First-principles data

Within HSE06, NaTiBO4 in I-4, no. 82 is found to have a calculated band gap of 5.90 eV.